DFT results

## Ga7P5Sb2 in Cm, In substituting for Ga (site 3 of 7), 1 in 21
GGA-PBEsol results
substitution energy: 0.21 eV